Compound & Method & Remark & Result \\
\hline
melt-quenched amorphous 54SiO₂–26MgO–20TiO₂ (mol%) & r2SCAN+rVV10 & a learned potential made the glass & cv (harmonic, 500 K) 0.953 J g⁻¹ K⁻¹; cv (harmonic, 600 K) 1.01 J g⁻¹ K⁻¹ \\
melt-quenched amorphous Sb₂₉S₃₈Se₃₃ & r2SCAN+rVV10 & a learned potential made the glass & cv (harmonic, 500 K) 0.331 J g⁻¹ K⁻¹; cv (harmonic, 600 K) 0.334 J g⁻¹ K⁻¹ \\
melt-quenched amorphous 74.2TiO₂–18.2Al₂O₃–7.5Ta₂O₅ (mol%) & r2SCAN+rVV10 & a learned potential made the glass & cv (harmonic, 100 K) 0.200 J g⁻¹ K⁻¹; cv (harmonic, 150 K) 0.329 J g⁻¹ K⁻¹; cv (harmonic, 200 K) 0.435 J g⁻¹ K⁻¹; cv (harmonic, 250 K) 0.518 J g⁻¹ K⁻¹; cv (harmonic, 300 K) 0.581 J g⁻¹ K⁻¹; cv (harmonic, 400 K) 0.664 J g⁻¹ K⁻¹ \\
melt-quenched amorphous Hf₀.₅₇Si₀.₄₃O₁.₆₆N₀.₂₂₆ & r2SCAN+rVV10 & a learned potential made the glass & cv (harmonic, 500 K) 0.422 J g⁻¹ K⁻¹; cv (harmonic, 600 K) 0.442 J g⁻¹ K⁻¹ \\
melt-quenched amorphous Si₂₉Se₄₀Te₃₁ & r2SCAN+rVV10 & a learned potential made the glass & cv (harmonic, 100 K) 0.195 J g⁻¹ K⁻¹; cv (harmonic, 150 K) 0.235 J g⁻¹ K⁻¹; cv (harmonic, 200 K) 0.260 J g⁻¹ K⁻¹; cv (harmonic, 250 K) 0.276 J g⁻¹ K⁻¹; cv (harmonic, 300 K) 0.286 J g⁻¹ K⁻¹; cv (harmonic, 400 K) 0.297 J g⁻¹ K⁻¹ \\
melt-quenched amorphous C₆₀B₁₈N₁₇H₅ (ρ = 2.467 g/cm³) & r2SCAN+rVV10 & a learned potential made the glass & cv (harmonic, 500 K) 1.32 J g⁻¹ K⁻¹; cv (harmonic, 600 K) 1.49 J g⁻¹ K⁻¹ \\
a-W₇₀B₃₀ & r2SCAN & a learned potential made the glass & cv (harmonic, 500 K) 0.176 J g⁻¹ K⁻¹; cv (harmonic, 600 K) 0.180 J g⁻¹ K⁻¹ \\
amorphous Ge17S50Te33 & r2SCAN+rVV10 & a learned potential made the glass & cv (harmonic, 500 K) 0.342 J g⁻¹ K⁻¹; cv (harmonic, 600 K) 0.346 J g⁻¹ K⁻¹ \\